First-principles data

r2SCAN+rVV10 run on alpha-cristobalite SiO2 (101) surface, single silanol coverage 4.9 /nm², reaction O-Zr(NEtMe)3* + O3 → O-Zr(NEtMe)2(NMeCHMe-OOOH)* (oxidant's insertion; following O-H* + Zr(NEtMe)4 → O-Zr(NEtMe)3* + HNEtMe; the grafted Zr is bonded to one O and one OH of the surface), 1.63 nm² slab cell (remark: not checked against measurements; an electron probably moves on adsorption; its electronic state is in doubt; the surface has already gained unpaired spins) finished: precursor-state adsorption energy before reaction (negative = bound) = -1.84 eV